Computed values

1. Fe₉In₂GeC₃ [P-3m1]: PBE (remark: doubtful: it includes the strain energy of another functional's geometry) mixing energy relative to Fe₃InC and Fe₃GeC in the Pm-3m structure -2.545 meV atom⁻¹